Relaxed structures from a DFT study of these cases:
- B on Si's site with added H near the interface of pseudomorphic Si0.75Ge0.25 on Si(001)
- B on Si's site near the interface of pseudomorphic Si0.75Ge0.25 on Si(001)

They can include metastable forms and reference structures, such as a clean host or a free molecule. Learned potentials proposed many of the starting structures, and made any amorphous part.

A periodic cell (BGe30HSi209, charge -1, net moment 1 μB), relaxed in r2SCAN:
241
Lattice="12.174 0 0 0 12.174 0 0 0 32.9198" pbc="T T T"
Si 7.916 0.601 0.691
Si 11.564 1.855 0.695
Si 3.039 3.034 0.713
Si 6.681 4.288 0.693
Ge 10.344 5.476 0.718
Si 1.83 6.686 0.712
Si 5.471 7.928 0.709
Ge 9.122 9.136 0.716
Ge 0.63 10.31 0.694
Si 4.27 11.567 0.718
Ge 0.014 0.026 2.091
Si 3.661 1.216 2.084
Ge 7.312 2.444 2.086
Si 10.97 3.633 2.11
Si 2.409 4.851 2.065
Si 6.107 6.109 2.059
Si 9.751 7.31 2.124
Si 1.231 8.481 2.112
Si 4.858 9.739 2.091
Si 8.474 10.978 2.091
Ge 4.252 5.495 3.444
Si 7.912 6.708 3.443
Si 1.866 0.608 3.472
Si 5.472 1.796 3.466
Si 9.165 3.028 3.482
Si 0.607 4.273 3.465
Si 11.582 7.893 3.481
Si 3.043 9.134 3.472
Si 6.673 10.35 3.467
Ge 10.309 11.566 3.501
Si 6.091 0.001 4.846
Si 3.615 7.316 4.848
Si 7.297 8.513 4.799
Si 10.975 9.707 4.835
Si 2.469 10.971 4.831
Si 9.723 1.241 4.898
Ge 1.215 2.431 4.875
Ge 4.873 3.624 4.883
Ge 8.535 4.875 4.86
Si 0.007 6.074 4.862
Si 7.892 0.635 6.231
Si 1.826 6.677 6.231
Ge 5.483 7.878 6.216
Ge 9.138 9.076 6.21
Ge 0.624 10.362 6.229
Si 4.266 11.61 6.208
Si 11.539 1.82 6.275
Si 3.037 3.042 6.292
Si 6.711 4.248 6.271
Si 10.385 5.46 6.259
Si 0.004 0.021 7.649
Si 3.665 1.217 7.631
Si 7.308 2.433 7.629
Si 10.962 3.643 7.644
Si 2.433 4.87 7.631
Si 6.084 6.044 7.637
Si 9.725 7.243 7.626
Si 1.213 8.492 7.59
Ge 4.886 9.78 7.609
Ge 8.542 10.97 7.622
Si 1.84 0.62 8.998
Si 5.488 1.841 8.996
Si 9.132 3.024 9.005
Si 0.618 4.255 9.006
Si 4.266 5.429 9.001
Si 7.909 6.643 8.985
Ge 11.559 7.908 9.009
Ge 3.01 9.135 9.007
Si 6.716 10.348 9.012
Si 10.381 11.567 9.03
Ge 6.131 0.015 10.399
Si 9.737 1.203 10.375
Si 1.258 2.442 10.366
Si 4.867 3.627 10.4
Si 8.494 4.837 10.364
Si 0.029 6.065 10.386
Ge 3.666 7.257 10.412
Ge 7.32 8.498 10.388
Si 10.959 9.754 10.418
Si 2.384 10.976 10.383
Ge 11.596 1.783 11.749
Ge 10.328 5.504 11.745
Si 7.973 0.61 11.811
Si 3.044 3.025 11.781
Si 6.694 4.246 11.76
Si 1.815 6.658 11.79
Si 5.502 7.867 11.801
Si 9.144 9.155 11.79
Si 0.615 10.33 11.778
Ge 4.228 11.567 11.774
Si 7.324 2.441 13.133
Si 1.25 8.503 13.124
Si 3.597 1.205 13.182
Ge 10.958 3.645 13.176
Si 2.452 4.85 13.151
Si 6.104 6.055 13.16
Si 9.712 7.336 13.152
Ge 4.883 9.703 13.193
Si 8.562 10.956 13.191
Si 0.015 12.126 13.171
Ge 5.474 1.815 14.528
Si 9.096 3.061 14.539
Si 0.651 4.237 14.519
Si 4.273 5.466 14.523
Si 7.915 6.701 14.528
Ge 11.569 7.947 14.522
Si 1.82 0.498 14.563
Si 3.02 9.097 14.557
Si 6.739 10.351 14.554
Si 10.406 11.506 14.566
Ge 9.703 1.193 15.901
Ge 1.238 2.392 15.906
Si 4.874 3.67 15.917
Si 8.519 4.884 15.906
Ge 0.035 6.058 15.915
Si 3.677 7.285 15.896
Si 7.359 8.533 15.908
Si 6.046 12.131 15.926
Si 11.141 9.771 16.009
Si 2.287 10.824 15.982
B 0.699 10.1 17.075
Si 7.854 0.589 17.298
Si 11.53 1.878 17.287
Si 3.07 3.058 17.293
Si 6.697 4.277 17.273
Si 10.329 5.488 17.284
Si 1.868 6.722 17.293
Si 5.507 7.929 17.254
Si 9.21 9.152 17.256
Si 4.183 11.522 17.25
H 0.395 11.147 17.844
Si 1.186 8.651 18.468
Si 3.66 1.208 18.62
Si 7.292 2.443 18.637
Si 2.442 4.886 18.647
Si 6.089 6.104 18.631
Si 9.741 7.325 18.639
Si 4.865 9.742 18.629
Si 8.512 10.943 18.63
Si 10.94 3.684 18.661
Si 12.094 0.211 18.813
Si 11.605 7.959 19.929
Si 2.996 9.149 19.933
Si 1.86 0.648 20.037
Si 5.471 1.83 19.999
Si 9.115 3.052 20.006
Si 0.61 4.287 20.002
Si 4.265 5.495 20.001
Si 7.913 6.711 19.994
Si 6.689 10.347 19.995
Si 10.295 11.565 20.041
Si 0.007 6.135 21.33
Si 3.625 7.337 21.328
Si 6.086 0.005 21.357
Si 9.721 1.239 21.382
Si 1.215 2.471 21.377
Si 4.867 3.663 21.358
Si 8.514 4.885 21.359
Si 7.297 8.529 21.361
Si 10.962 9.73 21.353
Si 2.436 10.952 21.35
Si 7.897 0.62 22.736
Si 11.562 1.841 22.726
Si 3.047 3.066 22.733
Si 6.691 4.272 22.722
Si 10.354 5.505 22.698
Si 1.824 6.715 22.712
Si 5.457 7.93 22.704
Si 9.128 9.137 22.717
Si 0.606 10.361 22.715
Si 4.258 11.574 22.715
Si 12.171 0.011 24.083
Si 3.649 1.227 24.08
Si 7.294 2.449 24.089
Si 10.955 3.678 24.074
Si 2.43 4.894 24.084
Si 6.072 6.104 24.071
Si 9.735 7.314 24.079
Si 1.214 8.536 24.08
Si 4.865 9.75 24.079
Si 8.521 10.963 24.083
Si 1.823 0.621 25.443
Si 5.47 1.836 25.446
Si 9.129 3.059 25.438
Si 0.605 4.277 25.442
Si 4.256 5.493 25.443
Si 7.905 6.705 25.434
Si 11.561 7.924 25.442
Si 3.04 9.144 25.441
Si 6.693 10.355 25.441
Si 10.346 11.577 25.445
Si 6.083 0.007 26.804
Si 9.738 1.232 26.803
Si 1.214 2.449 26.803
Si 4.862 3.663 26.804
Si 8.512 4.879 26.801
Si 12.169 6.099 26.806
Si 3.648 7.318 26.804
Si 7.303 8.529 26.803
Si 10.954 9.749 26.805
Si 2.433 10.969 26.804
Si 7.909 0.618 28.164
Si 11.565 1.838 28.168
Si 3.041 3.055 28.168
Si 6.689 4.265 28.166
Si 10.34 5.484 28.164
Si 1.825 6.707 28.166
Si 5.478 7.919 28.163
Si 9.128 9.139 28.167
Si 0.609 10.357 28.165
Si 4.258 11.574 28.169
Si 0.003 0.009 29.526
Si 3.65 1.228 29.531
Si 7.296 2.438 29.53
Si 10.953 3.661 29.535
Si 2.433 4.881 29.528
Si 6.077 6.09 29.526
Si 9.732 7.308 29.524
Si 1.219 8.533 29.529
Si 4.871 9.743 29.522
Si 8.52 10.967 29.528
Si 1.827 0.615 30.893
Si 5.473 1.832 30.9
Si 9.123 3.044 30.891
Si 0.613 4.27 30.892
Si 4.255 5.485 30.898
Si 7.902 6.701 30.883
Si 11.563 7.913 30.878
Si 3.053 9.131 30.889
Si 6.692 10.355 30.887
Si 10.351 11.578 30.885
Si 8.495 4.87 32.24
Si 0.018 6.101 32.248
Si 7.276 8.52 32.243
Si 10.953 9.739 32.222
Si 2.472 10.965 32.242
Si 6.086 0.001 32.26
Si 9.742 1.222 32.26
Si 1.219 2.442 32.255
Si 4.857 3.657 32.265
Si 3.649 7.308 32.268

A periodic cell (BGe30HSi209, charge -2), relaxed in r2SCAN:
241
Lattice="12.174 0 0 0 12.174 0 0 0 32.9198" pbc="T T T"
Si 7.913 0.598 0.691
Si 11.561 1.854 0.695
Si 3.036 3.032 0.713
Si 6.678 4.286 0.693
Ge 10.341 5.475 0.719
Si 1.827 6.684 0.713
Si 5.468 7.926 0.71
Ge 9.12 9.134 0.717
Ge 0.627 10.308 0.694
Si 4.267 11.565 0.719
Ge 0.011 0.025 2.092
Si 3.658 1.214 2.084
Ge 7.309 2.442 2.086
Si 10.968 3.631 2.111
Si 2.406 4.848 2.066
Si 6.104 6.107 2.059
Si 9.747 7.308 2.126
Si 1.229 8.478 2.114
Si 4.855 9.737 2.092
Si 8.471 10.976 2.092
Ge 4.249 5.493 3.444
Si 7.909 6.706 3.444
Si 1.864 0.606 3.472
Si 5.47 1.794 3.466
Si 9.164 3.026 3.482
Si 0.604 4.271 3.466
Si 11.58 7.89 3.483
Si 3.04 9.132 3.473
Si 6.671 10.348 3.467
Ge 10.306 11.564 3.502
Si 6.089 -0.001 4.846
Si 3.612 7.314 4.849
Si 7.294 8.51 4.8
Si 10.973 9.704 4.836
Si 2.467 10.969 4.831
Si 9.721 1.239 4.899
Ge 1.212 2.429 4.876
Ge 4.871 3.621 4.884
Ge 8.532 4.873 4.861
Si 0.004 6.071 4.862
Si 7.89 0.633 6.231
Si 1.824 6.675 6.232
Ge 5.481 7.875 6.218
Ge 9.136 9.073 6.211
Ge 0.622 10.36 6.23
Si 4.263 11.608 6.21
Si 11.537 1.818 6.277
Si 3.035 3.04 6.293
Si 6.708 4.246 6.273
Si 10.383 5.458 6.26
Si 3.663 1.215 7.631
Si 7.306 2.431 7.629
Si 10.959 3.641 7.645
Si 2.431 4.868 7.631
Si 6.081 6.041 7.638
Si 9.722 7.24 7.627
Si 1.21 8.489 7.591
Ge 4.884 9.778 7.61
Ge 8.54 10.968 7.623
Si 0.002 0.019 7.651
Si 1.838 0.618 8.999
Si 5.486 1.839 8.996
Si 9.13 3.021 9.006
Si 0.616 4.253 9.007
Si 4.263 5.427 9.002
Si 7.907 6.641 8.986
Ge 11.557 7.906 9.01
Ge 3.008 9.133 9.008
Si 6.714 10.346 9.013
Si 10.38 11.565 9.031
Ge 6.13 0.013 10.399
Si 9.735 1.2 10.376
Si 1.256 2.44 10.367
Si 4.865 3.624 10.401
Si 8.491 4.834 10.365
Si 0.027 6.062 10.387
Ge 3.663 7.255 10.414
Ge 7.318 8.495 10.389
Si 10.957 9.752 10.419
Si 2.382 10.974 10.384
Ge 10.326 5.502 11.746
Si 7.972 0.608 11.812
Ge 11.594 1.781 11.75
Si 3.043 3.023 11.782
Si 6.692 4.243 11.761
Si 1.812 6.655 11.791
Si 5.5 7.864 11.803
Si 9.142 9.152 11.79
Si 0.613 10.327 11.779
Ge 4.226 11.565 11.775
Si 7.322 2.438 13.134
Si 1.247 8.501 13.126
Si 3.595 1.202 13.182
Ge 10.956 3.642 13.178
Si 2.45 4.848 13.153
Si 6.102 6.051 13.161
Si 9.709 7.334 13.152
Ge 4.883 9.699 13.194
Si 8.56 10.953 13.191
Si 0.013 12.123 13.172
Ge 5.473 1.813 14.529
Si 9.094 3.058 14.541
Si 0.649 4.234 14.521
Si 4.271 5.464 14.524
Si 7.913 6.699 14.529
Ge 11.566 7.945 14.524
Si 1.819 0.495 14.564
Si 3.018 9.094 14.557
Si 6.738 10.349 14.555
Si 10.404 11.504 14.567
Ge 9.701 1.19 15.902
Ge 1.235 2.388 15.907
Si 4.871 3.667 15.918
Si 8.516 4.882 15.907
Ge 0.033 6.055 15.916
Si 3.675 7.283 15.897
Si 7.358 8.53 15.909
Si 6.044 12.128 15.927
Si 11.14 9.769 16.009
Si 2.286 10.82 15.982
B 0.699 10.099 17.073
Si 7.852 0.586 17.299
Si 11.528 1.874 17.289
Si 3.067 3.056 17.294
Si 6.695 4.274 17.274
Si 10.327 5.485 17.286
Si 1.865 6.719 17.294
Si 5.505 7.927 17.255
Si 9.209 9.15 17.256
Si 4.181 11.519 17.251
H 0.402 11.147 17.84
Si 1.184 8.649 18.468
Si 3.656 1.205 18.621
Si 7.289 2.44 18.638
Si 2.439 4.883 18.648
Si 6.087 6.101 18.631
Si 9.738 7.323 18.64
Si 4.862 9.739 18.63
Si 8.51 10.94 18.632
Si 10.939 3.68 18.661
Si 12.088 0.209 18.819
Si 11.603 7.957 19.93
Si 2.994 9.148 19.934
Si 1.856 0.646 20.038
Si 5.468 1.827 19.999
Si 9.114 3.048 20.006
Si 0.607 4.285 20.003
Si 4.263 5.492 20.001
Si 7.91 6.709 19.995
Si 6.686 10.345 19.996
Si 10.291 11.562 20.044
Si 0.004 6.133 21.33
Si 3.622 7.334 21.328
Si 6.083 0.002 21.358
Si 9.718 1.236 21.383
Si 1.212 2.468 21.376
Si 4.864 3.66 21.359
Si 8.512 4.882 21.359
Si 7.295 8.526 21.362
Si 10.958 9.727 21.353
Si 2.433 10.95 21.35
Si 7.894 0.619 22.738
Si 11.56 1.839 22.726
Si 3.045 3.063 22.735
Si 6.688 4.27 22.723
Si 10.352 5.503 22.699
Si 1.821 6.713 22.712
Si 5.454 7.928 22.705
Si 9.125 9.136 22.719
Si 0.603 10.359 22.715
Si 4.255 11.571 22.716
Si 12.168 0.009 24.084
Si 3.646 1.224 24.081
Si 7.29 2.447 24.091
Si 10.952 3.675 24.075
Si 2.427 4.891 24.085
Si 6.069 6.101 24.071
Si 9.732 7.311 24.08
Si 1.211 8.534 24.08
Si 4.862 9.748 24.079
Si 8.518 10.961 24.084
Si 1.82 0.619 25.444
Si 5.467 1.834 25.448
Si 9.126 3.057 25.438
Si 0.602 4.275 25.443
Si 4.253 5.491 25.444
Si 7.902 6.703 25.435
Si 11.559 7.922 25.442
Si 3.037 9.142 25.442
Si 6.69 10.353 25.442
Si 10.343 11.575 25.445
Si 6.08 0.005 26.806
Si 9.735 1.229 26.803
Si 1.211 2.446 26.803
Si 4.858 3.66 26.805
Si 8.509 4.876 26.802
Si 12.166 6.097 26.806
Si 3.646 7.315 26.805
Si 7.3 8.526 26.804
Si 10.951 9.747 26.805
Si 2.43 10.966 26.805
Si 7.907 0.615 28.165
Si 11.562 1.836 28.168
Si 3.037 3.053 28.169
Si 6.685 4.263 28.167
Si 10.338 5.481 28.164
Si 1.822 6.705 28.167
Si 5.475 7.917 28.165
Si 9.126 9.137 28.167
Si 0.606 10.355 28.165
Si 4.255 11.572 28.17
Si 0 0.007 29.527
Si 3.647 1.226 29.531
Si 7.293 2.435 29.53
Si 10.95 3.659 29.535
Si 2.43 4.879 29.529
Si 6.074 6.087 29.527
Si 9.729 7.305 29.525
Si 1.216 8.53 29.53
Si 4.868 9.741 29.523
Si 8.517 10.964 29.529
Si 1.825 0.613 30.894
Si 5.471 1.83 30.9
Si 9.12 3.043 30.892
Si 0.609 4.268 30.893
Si 4.252 5.482 30.899
Si 7.899 6.699 30.884
Si 11.56 7.91 30.879
Si 3.05 9.129 30.89
Si 6.689 10.353 30.888
Si 10.348 11.576 30.886
Si 8.492 4.868 32.24
Si 0.015 6.099 32.248
Si 7.273 8.517 32.244
Si 10.95 9.737 32.222
Si 2.47 10.963 32.243
Si 6.083 -0.001 32.261
Si 9.739 1.22 32.26
Si 1.216 2.44 32.256
Si 4.854 3.654 32.265
Si 3.646 7.306 32.269

A periodic cell (BGe30HSi209, charge -2), relaxed in r2SCAN:
241
Lattice="12.174 0 0 0 12.174 0 0 0 32.9198" pbc="T T T"
Si 7.915 0.597 0.689
Si 11.564 1.853 0.694
Si 3.039 3.032 0.712
Si 6.68 4.285 0.691
Ge 10.344 5.474 0.716
Si 1.829 6.684 0.71
Si 5.47 7.925 0.708
Ge 9.121 9.134 0.715
Ge 0.629 10.307 0.692
Si 4.269 11.565 0.717
Ge 0.012 0.025 2.091
Si 3.659 1.215 2.083
Ge 7.309 2.442 2.085
Si 10.968 3.632 2.109
Si 2.405 4.85 2.064
Si 6.104 6.107 2.057
Si 9.748 7.309 2.123
Si 1.229 8.479 2.112
Si 4.856 9.738 2.091
Si 8.472 10.977 2.091
Ge 4.247 5.5 3.442
Si 7.908 6.712 3.441
Si 1.863 0.613 3.471
Si 5.468 1.8 3.465
Si 9.162 3.033 3.48
Si 0.601 4.279 3.464
Si 11.578 7.897 3.48
Si 3.038 9.139 3.47
Si 6.67 10.355 3.466
Ge 10.304 11.571 3.502
Si 6.087 0.007 4.845
Si 3.608 7.322 4.845
Si 7.292 8.519 4.797
Si 10.97 9.712 4.834
Si 2.464 10.977 4.829
Si 9.718 1.247 4.898
Ge 1.207 2.438 4.873
Ge 4.866 3.629 4.881
Ge 8.528 4.881 4.859
Si 12.173 6.08 4.862
Si 7.885 0.648 6.231
Si 1.818 6.69 6.228
Ge 5.476 7.889 6.213
Ge 9.131 9.086 6.209
Ge 0.617 10.374 6.228
Si 4.259 11.621 6.207
Si 11.531 1.833 6.276
Si 3.027 3.056 6.289
Si 6.702 4.259 6.27
Si 10.375 5.473 6.26
Si 12.17 0.035 7.648
Si 3.653 1.231 7.625
Si 7.3 2.448 7.63
Si 10.953 3.658 7.644
Si 2.424 4.886 7.628
Si 6.075 6.058 7.634
Si 9.712 7.257 7.63
Si 1.204 8.505 7.588
Ge 4.878 9.792 7.607
Ge 8.534 10.982 7.622
Si 1.83 0.638 8.995
Si 5.473 1.861 8.989
Si 9.121 3.048 9.006
Si 0.608 4.278 9.005
Si 4.255 5.453 8.997
Si 7.893 6.662 8.99
Ge 11.549 7.926 9.009
Ge 2.999 9.153 9.006
Si 6.706 10.362 9.011
Si 10.371 11.585 9.029
Ge 6.112 0.033 10.387
Si 9.725 1.224 10.37
Si 1.249 2.465 10.359
Si 4.859 3.652 10.39
Si 8.486 4.862 10.371
Si 0.02 6.086 10.389
Ge 3.652 7.279 10.414
Ge 7.299 8.515 10.398
Si 10.946 9.772 10.418
Si 2.371 10.994 10.381
Ge 11.585 1.813 11.741
Si 7.949 0.637 11.793
Si 3.037 3.06 11.767
Si 6.682 4.269 11.758
Ge 10.321 5.538 11.756
Si 1.803 6.687 11.795
Si 5.475 7.894 11.818
Si 9.13 9.172 11.789
Si 0.6 10.354 11.777
Ge 4.214 11.585 11.773
Si 7.312 2.461 13.127
Si 2.444 4.878 13.148
Si 1.233 8.532 13.133
Si 3.597 1.242 13.159
Ge 10.95 3.672 13.177
Si 6.094 6.074 13.162
Si 9.712 7.372 13.172
Ge 4.843 9.727 13.221
Si 8.523 10.98 13.162
Si 12.172 12.156 13.161
Si 1.812 0.572 14.528
Ge 5.468 1.831 14.526
Si 9.083 3.084 14.532
Si 0.643 4.279 14.518
Si 4.261 5.49 14.527
Si 7.908 6.718 14.528
Si 10.352 11.565 14.523
Ge 11.56 8.024 14.556
Si 2.964 9.152 14.6
Si 6.722 10.366 14.554
Ge 9.697 1.23 15.898
Ge 1.213 2.432 15.903
Si 4.867 3.684 15.918
Si 8.511 4.899 15.903
Ge 0.009 6.097 15.914
Si 3.67 7.319 15.898
Si 7.351 8.544 15.906
Si 6.038 12.143 15.927
Si 11.087 9.892 16.002
Si 2.235 10.941 15.987
B 0.512 10.611 17.076
Si 4.171 11.533 17.249
Si 7.857 0.584 17.292
Si 11.553 1.806 17.298
Si 3.074 3.031 17.287
Si 6.698 4.272 17.272
Si 10.332 5.459 17.287
Si 1.889 6.65 17.28
Si 5.508 7.924 17.258
Si 9.199 9.164 17.257
H 0.836 9.553 17.823
Si 0.035 12.049 18.477
Si 3.66 1.192 18.636
Si 7.297 2.433 18.632
Si 10.951 3.634 18.646
Si 6.094 6.094 18.632
Si 9.74 7.308 18.618
Si 4.87 9.74 18.616
Si 8.517 10.941 18.642
Si 2.452 4.837 18.66
Si 1.303 8.313 18.805
Si 1.795 0.565 19.931
Si 10.393 11.546 19.934
Si 5.481 1.814 19.997
Si 9.127 3.027 19.999
Si 0.609 4.241 20.001
Si 4.277 5.47 20.005
Si 7.922 6.695 19.993
Si 11.537 7.877 20.032
Si 3.097 9.13 20.041
Si 6.691 10.336 19.994
Si 9.764 1.184 21.328
Si 1.212 2.389 21.327
Si 10.958 9.743 21.349
Si 4.876 3.638 21.361
Si 8.524 4.861 21.353
Si 0.003 6.054 21.375
Si 3.668 7.28 21.382
Si 7.305 8.513 21.36
Si 2.433 10.965 21.354
Si 6.094 12.163 21.356
Si 7.934 0.587 22.703
Si 11.568 1.808 22.709
Si 3.036 3.019 22.699
Si 6.704 4.248 22.721
Si 10.343 5.46 22.731
Si 1.829 6.682 22.727
Si 5.494 7.897 22.737
Si 9.135 9.123 22.715
Si 0.613 10.336 22.714
Si 4.265 11.559 22.716
Si 3.656 1.208 24.077
Si 7.319 2.414 24.068
Si 10.961 3.629 24.083
Si 2.435 4.845 24.073
Si 6.098 6.068 24.09
Si 9.742 7.295 24.081
Si 1.22 8.512 24.083
Si 4.872 9.731 24.079
Si 8.527 10.944 24.081
Si 0.003 12.162 24.078
Si 1.829 0.6 25.439
Si 5.488 1.814 25.432
Si 9.136 3.025 25.441
Si 0.612 4.248 25.442
Si 4.263 5.46 25.436
Si 7.922 6.683 25.448
Si 11.567 7.904 25.444
Si 3.047 9.122 25.44
Si 6.699 10.338 25.44
Si 10.353 11.555 25.444
Si 9.743 1.205 26.809
Si 1.222 2.425 26.804
Si 4.877 3.637 26.798
Si 8.527 4.853 26.804
Si 0.002 6.075 26.802
Si 3.654 7.291 26.795
Si 7.308 8.512 26.803
Si 10.959 9.73 26.805
Si 2.438 10.949 26.801
Si 6.088 12.164 26.803
Si 7.912 0.6 28.167
Si 11.57 1.821 28.169
Si 3.051 3.036 28.163
Si 6.697 4.249 28.165
Si 10.351 5.464 28.166
Si 1.83 6.69 28.161
Si 5.48 7.901 28.159
Si 9.132 9.125 28.167
Si 0.614 10.342 28.164
Si 4.262 11.56 28.166
Si 3.655 1.213 29.531
Si 7.302 2.424 29.53
Si 10.96 3.645 29.537
Si 2.44 4.865 29.524
Si 6.082 6.075 29.523
Si 9.736 7.292 29.522
Si 1.223 8.517 29.526
Si 4.872 9.727 29.518
Si 8.522 10.951 29.531
Si 0.007 12.168 29.528
Si 1.83 0.605 30.894
Si 5.477 1.822 30.899
Si 9.127 3.035 30.892
Si 0.619 4.259 30.891
Si 4.259 5.475 30.896
Si 7.905 6.691 30.881
Si 11.565 7.903 30.876
Si 3.054 9.121 30.888
Si 6.692 10.343 30.886
Si 10.353 11.569 30.886
Si 8.496 4.862 32.239
Si 0.02 6.092 32.245
Si 7.276 8.51 32.242
Si 10.954 9.73 32.219
Si 2.473 10.956 32.241
Si 9.743 1.214 32.26
Si 1.221 2.433 32.255
Si 4.858 3.648 32.263
Si 3.651 7.3 32.266
Si 6.087 12.166 32.258
